We ran DD-PBE0 on F on O's site in amorphous Ga-Zn oxide (Ga:Zn = 1:2) (at an O site originally bonded to Ga at 1.86 Å, Ga at 1.87 Å, Zn at 2.00 Å) (remark: a learned potential made the glass; not checked against measurements; one site in one model) and found that its Fermi level, counted upwards from the conduction band minimum, at which the ion takes two electrons and parts into a neutral O vacancy and a distant ion (charge +1) is -0.34 eV.
We ran DFT-r2SCAN on Zn(i) in 4H-silicon carbide (neutral defect in the 4H polytype) and found that its on-site force constant of Zn along the softest direction is 4.9 eV/Å², its intermediate principal on-site spring constant k_mid of zinc is 15.2 eV/Å² and its on-site spring constant k_max of zinc in the direction of greatest stiffness is 36.0 eV/Å².
We ran r²SCAN-D4//ωB97X-D3(BJ) on the gas-phase ligand exchange NiCl2 + AlI3 → NiClI + AlClI2 (remark: not checked against measurements) and found that its enthalpy change of the reaction at 298 K is -34.1 kJ/mol.
When a nearest-neighbor Sn(Hf)–Sn(Hf) pair in monoclinic hafnium oxide (charge -1, spin 1/2, about C1 symmetry, nucleus: Sn with 6 O at 2.06 to 2.43 Å, part of the defect and with the most spin) is calculated with r²SCAN on HSE06 geometries (remark: this charge is never the stable one), the N↑ − N↓ in the atom's Voronoi cell is 0.388 electrons.
We ran PBEsol ΔSCF on r²SCAN+rVV10 geometries on a C atom (bonded to 3 H and N; one of 8 alike) of intact adsorbed Sn(NMe2)4 on dried amorphous SiO2, with strained, exposed Si and 1.4 free OH per nm² (coverage 0.69 per nm²) (remark: its lab check passed, but had no case like this; one small patch, and a learned potential made the glass; the surface is metastable, as it has a lower form) and found that its binding energy Eb of the carbon 1s level with respect to the vacuum level of the surface without adsorbates (calibrated to one measured line) is 291.63 eV.
When N on O's site in Si2N2O (Cmc21) (net spin 2 μB at charge +1 and 1 μB at charge 0, in a metastable form at charge 0) is calculated with DD-r²SCAN (remark: such values missed their lab check), the E_rel (q = +1, from the q = 0 geometry) is 1.05 eV, the HR factor, q = +1, starting at the q = 0 geometry is 18, the effective phonon energy ħΩ in charge state +1, along the +1/0 configuration coordinate is 50 meV, the E_rel (q = 0, from the q = +1 geometry) is 1.20 eV, the HR factor, q = 0, starting at the q = +1 geometry is 19 and the effective phonon energy ħΩ in charge state 0, along the +1/0 configuration coordinate is 55 meV.
We ran harmonic transition-state theory on RPBE//rev-vdW-DF2 on the reaction CH3CH2I* → C2H5* + I* on Ru(0001) precovered with 9.8 O per nm² (1.02 nm² cell) (remark: a structure isn't fully relaxed; any barrier to entering the layer is left out) and found that its log10 of the reactive sticking probability at 300 °C, assuming no blocking by the layer is -8.2.
We ran HSE06+D3(BJ)//r²SCAN+rVV10 on an adsorbed Ni4 cluster on the basal plane of monolayer 1T-PtSe2 (not reacted with the substrate) (remark: the same calculation in r2SCAN+rVV10 missed its lab check; rests on an intact structure that is metastable against reacting with the surface; the program warned about an electronic state) and found that its energy of the heaped or upright form relative to the flat-lying form is -0.70 eV.
We ran RPBE//rev-vdW-DF2 on dissociation of adsorbed CHOH into HCO* and H* on Al-terminated NiAl(100) (remark: not checked against measurements) and found that its ΔrE for separately adsorbed species is -1.40 eV.
When an N dangling bond (backed by two Si) with O in place of the N near the interface of nitrided SiO2 on Si(110) (0.2 Å into the Si from interface 2) is calculated with HISS (remark: one site in one model; the defect moves or rebonds away from this site; not checked against measurements), the ΔE_pass vs. O2 and N2 molecules, Fermi level at the Si midgap (exothermic < 0) is -3.73 eV.
We ran rev-vdW-DF2 on a bilayer of GaSe-type GaInSe2 (Se-Ga-In-Se from the bottom) on GaSe-type GaInSe2 (Se-In-Ga-Se from the bottom) in AbbA BccB stacking (sites lettered from the bottom, anions in capitals) (remark: not checked against measurements) and found that its valence-band maximum (VBM) vs. vacuum above the slab is -5.885 eV and its E_CBM − E_vac (top side) is -4.932 eV.
We ran RPBE on r²SCAN geometries on Cr diffusion via vacancies in cubic purple plague (Fm-3m) (substitutional on the Al site, paired with V_Al) (remark: not checked against measurements; activation energies built on it missed their lab check) and found that its Em (3D) is 0.94 eV and its highest saddle-point energy for solute jumps, relative to the most stable solute–vacancy pair is 1.01 eV.
When AlH(CH3) on Al-terminated RuAl(100) with 11.2 preadsorbed CO per nm² (1.07 nm² surface supercell) is calculated with rev-vdW-DF2 (remark: the layer rearranges into a higher form than its reference, and a lower one may exist; an adsorbed state may be short-lived), the adsorbate Al–C bond length is 1.94 Å, the longest carbon-hydrogen bond length in the adsorbate is 1.10 Å and the adsorbate Al–H bond length is 1.57 Å.
We ran DFT-r2SCAN on an O atom (bonded to 3 In; 2.47 Å from the defect) at interstitial H (charge -1; as H on metal; nearest metals Ga at 1.6 Å, In at 2.3 Å, Zn at 2.7 Å, In at 2.8 Å and In at 3.3 Å) in amorphous In-Ga-Zn oxide (In:Ga:Zn = 3:2:1) (remark: such values missed their lab check; a learned potential made the glass; usually not the lowest form at this charge) and found that its C_Q (e²qQ/h) of ¹⁷O is 6.17 MHz and its electric-field-gradient (EFG) asymmetry η is 0.38.
When the aqueous cleavage of the Si-O bond of Si(OH)3-OH by water (2 further explicit waters, in pure water, associative path) is calculated with PBE0-D3(BJ)/SMD//B3LYP-D4 (remark: this method missed its lab check; the change with temperature is unreliable), the log10(k_Eyring/s⁻¹) per bond at 80 °C in pure water is -2.2 and the log10(k_Eyring/s⁻¹) per bond at 160 °C in pure water is -1.2.
When a zero-bias MIM junction of FE Hf0.5Zr0.5O2(001) (Pca2_1) with Mo(110) on both sides (8 cation planes thick, ordered alloy, bcc Mo strained to fit the film, single domain, polarization counted from cubic fluorite, with Sn in place of all the outermost cations at its top interface, at the bottom electrode) is calculated with LDA on r²SCAN+rVV10 geometries (remark: the same calculation in r2SCAN+rVV10 missed its lab check; an interface reacted; includes any change in the interface's bonding), the ferroelectric modulation of the electron barrier height (polarisation away from minus towards the electrode) is 0.11 eV.
We ran r²SCAN+rVV10 on Ir(111) + 7.9 O/nm² (adsorbed on the bare surface) (surface unit cell of 0.76 nm²) (remark: this method missed its lab check on level shifts) and found that its work function is 6.12 eV and its modification-induced work function change, ΔΦ is 0.47 eV.
When Mo(i) in tetragonal ordered Mg0.5Zn0.5Se (P-4m2) (ordered phase of the alloy) is calculated with DFT-HSE06 (remark: a lower state may be missing; this method missed its lab check), the highest stable charge state is 3 e.
When the surface reaction SiCl3N(C(CH3)(NCH3))(CH3)(ads) → Me-amd(ads) + SiCl3(ads) on CoSi2(110) (Co/Si termination) (Me-amd: N,N'-dimethylacetamidinate) is calculated with harmonic transition-state theory on RPBE//rev-vdW-DF2 (remark: a lower, chelated state may have been missed; the saddle is mainly another motion than the bond's breaking; the reactant is unbound in this method, so this means little), the log10(kf/s⁻¹) at 200 °C is -5.8, the log10(kf/s⁻¹) at 300 °C is -2.9 and the log10(kf/s⁻¹) at 400 °C is -0.8.
When an O vacancy with added H near the Al2O3/In-terminated InAs(001) interface (0.4 Å into the amorphous Al2O3 from interface 1, the upper cation-terminated (001) face of InAs against Al2O3) is calculated with HISS (remark: one site in one model; shallow levels aren't counted; the passivant doesn't stay bonded at the defect; includes a wider rearrangement of the stack; its depth differs with its charge), the stable charge state at the VBM of InAs is 3 e and the charge state with the lowest formation energy for EF at the CBM of InAs is 1 e.
When a nearest-neighbor P(Se)–Nb(W) pair in 2H-tungsten diselenide (P6_3/mmc) (2H polytype, at the measured lattice, charge 0, Cs symmetry, local vibrational mode: the 3rd highest of 3, mainly a stretch of W-P) is calculated with DFT-PBEsol, the harmonic wavenumber ν̃ is 350 1/cm.
When N2H4(ad) → NH2NH(ad) + H(ad) on EtCp/Rh(111) (EtCp precoverage 1.9 × 10¹⁴ cm⁻²) (1.57 nm² surface supercell) is calculated with r²SCAN+rVV10//rev-vdW-DF2 (remark: the same calculation in rev-vdW-DF2 missed its lab check on clean surfaces' barriers; the slab's lower magnetic state isn't used), the activation energy from the adsorbed reactant is 0.80 eV and the reverse barrier height, Eb,rev, from products at infinite separation on the surface is 1.22 eV.
When a nearest-neighbor Mg(Al)–Hf(Al) pair in theta-alumina (charge +1, spin 1/2, on the Al site with 6 O at a mean 1.93 Å and the Al site with 6 O at a mean 1.93 Å, about C1 symmetry, nucleus: Al with 6 O at 1.87 to 1.96 Å, 1.96 Å from the atom with the most spin) is calculated with DFT-HSE06 (remark: HSE06, which gave the structure, may spread the hole too far; the isotropic part lacks core polarization), the isotropic hyperfine parameter a for ²⁷Al is -15.7 MHz and the ²⁷Al dipolar hyperfine coupling b (A∥ = a_iso + 2b) is 1.05 MHz.
We ran harmonic transition-state theory on rev-vdW-DF2 on the reaction RuCl2(CO)3* + H* → RuCl(CO)3* + HCl* on Ru/Si-terminated CsCl-type RuSi(110) precovered with 10.3 H per nm² (0.97 nm² cell) (remark: this method missed its lab check on clean surfaces' barriers; an adsorbed state may be short-lived; may be too fast, as any rise to the separated fragments isn't counted) and found that its log10 k_fwd (s⁻¹ per site, unit coverages) at 200 °C is -0.9, its log10 k_fwd (s⁻¹ per site, unit coverages) at 300 °C is 1.6 and its log10 k_fwd (s⁻¹ per site, unit coverages) at 400 °C is 3.4.
When gaseous VO(OH)3 (name: trihydroxooxovanadium) is calculated with binary-encounter-Bethe (BEB) theory on G0W0 levels//ωB97X-D3(BJ) (remark: not checked against measurements), the peak total electron-impact ionisation cross-section is 11.1 Å² and the electron energy at the peak of the ionisation cross section is 96 eV.
When Pb(Ga) in cubic ordered Ga0.25Al0.75P (P-43m) (ordered phase of the alloy) is calculated with DFT-r2SCAN, the N_unpaired (q = +1) is 0.0, the N_unpaired (q = 0) is 1 and the N_unpaired (q = -1) is 0.0.
We ran DFT-r2SCAN on a nearest-neighbor Sc(Zr)–Hf(Zr) pair in monoclinic zirconia (P2_1/c) (charge state -1) (remark: such values missed their lab check, which had only other elements) and found that its ΔEB(Zr 3d) w.r.t. perfect bulk (initial-state approx., 1 atom, 3.9 Å from defect center) is -0.23 eV, its ΔEB(Zr 3d) w.r.t. perfect bulk (initial-state approx., 1 atom, 4.0 Å from defect center) is -0.15 eV and its ΔEB(Zr 3d) w.r.t. perfect bulk (initial-state approx., 1 atom, 5.1 Å from defect center) is -0.24 eV.
When an O atom (bonded to 1 Ga and 2 Zn; 3.26 Å from the defect) at interstitial H (charge +1; as a hydroxyl; nearest metals Ga at 2.2 Å, Ga at 2.4 Å, Ga at 2.6 Å, Ga at 3.1 Å and Zn at 3.3 Å) in Ga-Zn-O in the amorphous phase (Ga:Zn at. ratio 2:1) is calculated with DFT-r2SCAN (remark: such values missed their lab check; a learned potential made the glass), the C_Q (e²qQ/h) of ¹⁷O is 5.42 MHz and the electric-field-gradient (EFG) asymmetry η is 0.39.
When an O atom (bonded to 3 In at 2.11 to 2.13 Å) in amorphous In-Ga-Zn oxide (In:Ga:Zn = 3:1:1) (defect-free, quenched sample 8) is calculated with HSE06 on r²SCAN geometries (remark: such values missed their lab check; a learned potential made the glass), the C_Q (e²qQ/h) of ¹⁷O is 5.16 MHz.
We ran ωB97M-V//ωB97X-D3(BJ) on the gas-phase ligand exchange Ni(CH2CHCH2)Cp + SiH2I2 → NiCpI + SiH2ICH2CHCH2 (remark: not checked against measurements; part of the path wasn't followed, so the barrier may be higher) and found that its singlet TS enthalpy at 298 K with respect to the isolated reactants (step 1 of 2) is 82.7 kJ/mol.
We ran DFT-HSE06 on Nb on Al's site in InAl3As4 (P-43m) (an ordered alloy) (remark: less sure for a partly filled d or f shell; a charge may not be stable) and found that its ε(2+/+) − Ev is 0.05 eV and its Ec − ε(2+/+) is 2.10 eV.
When B on C's site near the interface of SiO2 on the polar faces of 4H-SiC (3.8 Å into the 4H-SiC from interface 1, the Si face, (0001), of 4H-SiC against SiO2) is calculated with HISS (remark: one site in one model; shallow levels aren't counted), the stable charge state q at EF = EV (4H-SiC) is 1 e and the equilibrium defect charge with EF aligned to the bottom of the conduction band of 4H-SiC is -1 e.